DFT results

Task: estimate the SevenNet-l3i5 (machine-learned potential) result for TaVS2 (R-3m) (remark: doubtful: it relaxed to a cell whose proportions differ from the given one's by over 8%).
Answer: bulk modulus 161 GPa